* amorphous HfO2 with 6.7 OH/nm², reaction [C4H7O2]* + Hf(NMe2)4 → NMe2* + [C4H7O2]Hf(NMe2)3* (Hf(NMe2)4 = tetrakis(dimethylamido)hafnium) at a full inhibitor layer of butanoic acid (bound by nPrCOOH + OH* → C4H7O2* + H2O; 5.0 per nm²), supercell area of 1.19 nm²: ωB97M-V//r²SCAN+rVV10 (remark: not checked against measurements; from a constrained structure, not a true saddle; one patch of a glass that a learned potential made) ΔE‡ relative to the separated reactants 2.03 eV, Ea from the adsorbed state 2.84 eV